- amorphous InGaZnO4 of low density (5.53 g/cm³), O atom (bonded to 2 Ga and 1 Zn; 2.57 Å from the defect) at interstitial H (charge -1; as H on metal; nearest metals Zn at 1.7 Å, Ga at 1.8 Å, Zn at 2.2 Å, Ga at 2.9 Å and Ga at 3.1 Å): LAK on r2SCAN geometries (remark: such values missed their lab check; a learned potential made the glass; usually not the lowest form at this charge) quadrupole coupling C_Q of ¹⁷O 4.06 MHz
- In-Zn-O in the amorphous phase (In:Zn at. ratio 1:3), O atom (bonded to 2 In and 2 Zn at 2.02 to 2.30 Å), defect-free, melt-quenched sample 4: LAK on r2SCAN geometries (remark: such values missed their lab check; a learned potential made the glass) quadrupole coupling C_Q of ¹⁷O 2.01 MHz
- non-crystalline In–Ga–Zn oxide with [In]:[Ga]:[Zn] = 1:1:2, O atom (bonded to 1 In, 1 Ga and 1 Zn; 3.59 Å from the defect) at interstitial H (charge +1; as a hydroxyl; nearest metals Ga at 2.4 Å, Ga at 2.6 Å, In at 2.8 Å, Zn at 3.1 Å and In at 3.3 Å): LAK on r2SCAN geometries (remark: such values missed their lab check; a learned potential made the glass) quadrupole coupling C_Q of ¹⁷O 5.01 MHz
- In-Ga-O in the amorphous phase (In:Ga at. ratio 1:1), O atom (bonded to 3 In and 1 Ga; 3.34 Å from the defect) at interstitial H (charge +1; as a hydroxyl; nearest metals In at 2.7 Å, In at 2.7 Å, In at 2.9 Å, Ga at 2.9 Å and In at 3.0 Å): DFT-r2SCAN (remark: such values missed their lab check; a learned potential made the glass) quadrupole coupling C_Q of ¹⁷O -1.87 MHz, field-gradient asymmetry η 0.65
- amorphous In-Ga-Zn oxide (In:Ga:Zn = 2:2:1), O atom (bonded to 2 In and 1 Ga at 1.87 to 2.17 Å), defect-free, quenched sample 7: DFT-r2SCAN (remark: such values missed their lab check; a learned potential made the glass) quadrupole coupling C_Q of ¹⁷O 5.54 MHz, field-gradient asymmetry η 0.57
- non-crystalline In–Ga–Zn oxide with [In]:[Ga]:[Zn] = 5:1:3, O atom (bonded to 1 In and 2 Ga; 2.80 Å from the defect) at interstitial H (charge -1; as a hydroxyl; nearest metals Ga at 2.4 Å, Ga at 2.6 Å, Zn at 2.6 Å, In at 2.7 Å and In at 2.8 Å): DFT-r2SCAN (remark: such values missed their lab check; a learned potential made the glass; it may ionize in a larger cell; metals trap two of the electrons, and in HSE06 such forms are almost never as stable as charge +1; includes a lasting rearrangement of the glass) quadrupole coupling C_Q of ¹⁷O 4.26 MHz, field-gradient asymmetry η 0.46
- amorphous In-Ga-Zn oxide (In:Ga:Zn = 4:2:3), O atom (neighbours In at 2.01 Å (which has 4 O), In at 2.17 Å (6 O), In at 2.30 Å (6 O), Zn at 2.32 Å (5 O); 2.28 Å from the defect) at an O vacancy (charge +2; the missing O was bonded to 2 In and 1 Zn; nearest metals Zn at 2.0 Å, In at 2.4 Å, In at 2.6 Å, In at 3.1 Å and Zn at 3.1 Å): HSE06 on r2SCAN geometries (remark: such values missed their lab check; a learned potential made the glass) quadrupole coupling C_Q of ¹⁷O -3.46 MHz, field-gradient asymmetry η 0.68
- non-crystalline In–Ga–Zn oxide with [In]:[Ga]:[Zn] = 10:1:1, O atom (bonded to 3 In; 2.98 Å from the defect) at an O vacancy (charge +2; the missing O was bonded to 4 In; nearest metals In at 2.2 Å, In at 2.5 Å, In at 2.6 Å, In at 2.6 Å and In at 3.7 Å): DFT-r2SCAN (remark: such values missed their lab check; a learned potential made the glass; the sign means little, as η is near 1) quadrupole coupling C_Q of ¹⁷O -6.86 MHz, field-gradient asymmetry η 0.96
- non-crystalline In–Ga–Zn oxide with [In]:[Ga]:[Zn] = 1:1:4, O atom (bonded to 1 In, 1 Ga and 2 Zn; 3.65 Å from the defect) at an O vacancy (charge +2; the missing O was bonded to 1 In and 3 Zn; nearest metals Zn at 2.4 Å, Zn at 2.4 Å, Zn at 2.4 Å, In at 2.6 Å and Zn at 3.1 Å): DFT-r2SCAN (remark: such values missed their lab check; a learned potential made the glass; includes a lasting rearrangement of the glass) quadrupole coupling C_Q of ¹⁷O -1.23 MHz, field-gradient asymmetry η 0.82
- non-crystalline In–Ga–Zn oxide with [In]:[Ga]:[Zn] = 3:1:2, O atom (bonded to 2 In and 1 Zn; 3.42 Å from the defect) at an O vacancy (charge 0; the missing O was bonded to 1 In, 2 Ga and 1 Zn; nearest metals In at 1.7 Å, Ga at 2.0 Å, Zn at 2.1 Å, Ga at 2.2 Å and In at 3.7 Å): LAK on r2SCAN geometries (remark: such values missed their lab check; a learned potential made the glass; it may ionize in a larger cell) quadrupole coupling C_Q of ¹⁷O 4.73 MHz
- amorphous In-Ga-Zn oxide (In:Ga:Zn = 5:1:6), O atom (bonded to 3 In and 1 Zn at 2.14 to 2.25 Å), defect-free, quenched sample 2: r2SCAN with semicore states (remark: such values missed their lab check; a learned potential made the glass; the sign means little, as η is near 1) quadrupole coupling C_Q of ¹⁷O -1.67 MHz
- In-Zn-O in the amorphous phase (In:Zn at. ratio 1:1), O atom (bonded to 2 In and 2 Zn; to 1 In and 2 Zn without the defect; 3.90 Å from the defect) at an O vacancy holding two H (charge 0; as two H on metals; the missing O was bonded to 4 In; nearest metals In at 2.1 Å, In at 2.1 Å, In at 2.3 Å, In at 2.5 Å and In at 3.5 Å): HSE06 on r2SCAN geometries (remark: such values missed their lab check; a learned potential made the glass; includes a lasting rearrangement of the glass) quadrupole coupling C_Q of ¹⁷O 2.71 MHz
- In-Ga-O in the amorphous phase (In:Ga at. ratio 3:1), O atom (bonded to 3 In and 1 Ga; to 4 In without the defect; 3.00 Å from the defect) at an O vacancy holding one H (charge -1; as H on metal; the missing O was bonded to 3 In and 1 Ga; nearest metals In at 2.0 Å, Ga at 2.1 Å, In at 2.5 Å, In at 3.3 Å and In at 3.6 Å): DFT-r2SCAN (remark: such values missed their lab check; a learned potential made the glass; it may ionize in a larger cell; metals trap two of the electrons, and in HSE06 such forms are almost never as stable as charge +1; includes a lasting rearrangement of the glass) quadrupole coupling C_Q of ¹⁷O 2.45 MHz, field-gradient asymmetry η 0.73
- non-crystalline In–Ga–Zn oxide with [In]:[Ga]:[Zn] = 1:3:2, O atom (of a hydroxyl; neighbours Ga at 1.85 Å (which has 4 O), Zn at 2.00 Å (3 O); H at 0.983 Å; 0.98 Å from the defect) at interstitial H (charge -1; as a hydroxyl; nearest metals Ga at 2.5 Å, Zn at 2.5 Å, Ga at 2.6 Å, In at 3.0 Å and Zn at 3.4 Å): DFT-r2SCAN (remark: such values missed their lab check; a learned potential made the glass; metals trap two of the electrons, and in HSE06 such forms are almost never as stable as charge +1) quadrupole coupling C_Q of ¹⁷O -6.15 MHz, field-gradient asymmetry η 0.84
- Ga-Zn-O in the amorphous phase (Ga:Zn at. ratio 1:2), O atom (bonded to 2 Ga and 1 Zn; 3.09 Å from the defect) at an O vacancy (charge 0; the missing O was bonded to 1 Ga and 2 Zn; nearest metals Zn at 1.4 Å, Ga at 1.5 Å, Zn at 2.2 Å, Ga at 3.2 Å and Ga at 3.5 Å): DFT-r2SCAN (remark: such values missed their lab check; a learned potential made the glass) quadrupole coupling C_Q of ¹⁷O 4.00 MHz, field-gradient asymmetry η 0.70
- In-Zn-O in the amorphous phase (In:Zn at. ratio 1:2), O atom (bonded to 4 Zn; 3.38 Å from the defect) at an O vacancy (charge 0; the missing O was bonded to 1 In and 3 Zn; nearest metals In at 1.3 Å, Zn at 1.7 Å, Zn at 2.4 Å, Zn at 2.6 Å and Zn at 3.5 Å): HSE06 on r2SCAN geometries (remark: such values missed their lab check; a learned potential made the glass) quadrupole coupling C_Q of ¹⁷O 2.82 MHz
- non-crystalline In–Ga–Zn oxide with [In]:[Ga]:[Zn] = 1:4:1, O atom (bonded to 3 Ga at 1.83 to 1.98 Å), defect-free, melt-quenched sample 1: LAK on r2SCAN geometries (remark: such values missed their lab check; a learned potential made the glass) quadrupole coupling C_Q of ¹⁷O 4.59 MHz
- Ga-Zn-O in the amorphous phase (Ga:Zn at. ratio 5:1), O atom (bonded to 3 Ga at 1.84 to 1.94 Å) (the highest in coupling of 3 such), defect-free, melt-quenched sample 1: r2SCAN with semicore states (remark: such values missed their lab check; a learned potential made the glass) quadrupole coupling C_Q of ¹⁷O 6.74 MHz
- non-crystalline In–Ga–Zn oxide with [In]:[Ga]:[Zn] = 4:1:1, O atom (bonded to 2 In, 1 Ga and 1 Zn at 1.87 to 2.24 Å), defect-free, melt-quenched sample 4: r2SCAN with semicore states (remark: such values missed their lab check; a learned potential made the glass) quadrupole coupling C_Q of ¹⁷O 1.93 MHz
- amorphous In2O3, O atom (bonded to 4 In at 2.13 to 2.30 Å), defect-free, quenched sample 2: DFT-r2SCAN (remark: such values missed their lab check; a learned potential made the glass) quadrupole coupling C_Q of ¹⁷O 2.30 MHz, field-gradient asymmetry η 0.73
- Ga-Zn-O in the amorphous phase (Ga:Zn at. ratio 2:1), O atom (bonded to 2 Ga and 1 Zn at 1.84 to 1.93 Å), defect-free, melt-quenched sample 1: HSE06 on r2SCAN geometries (remark: such values missed their lab check; a learned potential made the glass) quadrupole coupling C_Q of ¹⁷O 5.60 MHz
- amorphous In-Ga oxide (In:Ga = 1:5), O atom (neighbours Ga at 1.86 Å (which has 4 O), Ga at 1.87 Å (5 O), Ga at 1.90 Å (4 O); 2.49 Å from the defect) at an O vacancy holding one H (charge +1; as H on metal; the missing O was bonded to 3 Ga; nearest metals Ga at 1.8 Å, Ga at 2.2 Å, Ga at 2.3 Å, Ga at 2.8 Å and Ga at 3.4 Å): DFT-r2SCAN (remark: such values missed their lab check; a learned potential made the glass) quadrupole coupling C_Q of ¹⁷O 5.39 MHz, field-gradient asymmetry η 0.48
- amorphous Ga2O3, O atom (bonded to 3 Ga; 3.02 Å from the defect) at interstitial H (charge -1; as H on metal; nearest metals Ga at 1.5 Å, Ga at 2.7 Å, Ga at 2.9 Å, Ga at 3.1 Å and Ga at 3.4 Å): HSE06 on r2SCAN geometries (remark: such values missed their lab check; a learned potential made the glass; usually not the lowest form at this charge) quadrupole coupling C_Q of ¹⁷O 5.25 MHz
- amorphous In-Ga-Zn oxide (In:Ga:Zn = 1:2:1), O atom (bonded to 1 In and 2 Ga; 3.13 Å from the defect) at an O vacancy holding one H (charge +1; as H on metal; the missing O was bonded to 3 In and 1 Ga; nearest metals In at 1.9 Å, In at 2.5 Å, In at 2.6 Å, Ga at 2.7 Å and Zn at 3.0 Å): DFT-r2SCAN (remark: such values missed their lab check; a learned potential made the glass; includes a lasting rearrangement of the glass) quadrupole coupling C_Q of ¹⁷O 5.29 MHz, field-gradient asymmetry η 0.28